## monoclinic Gd5As2O10Br in C2/m, #12
HSE06 results
calculated energy band gap: 4.3 eV

## monoclinic Hg3Ga4I4 in C2/m, #12
r²SCAN+rVV10 results
D(E_F) with spin-orbit interaction: 0.03 per eV per atom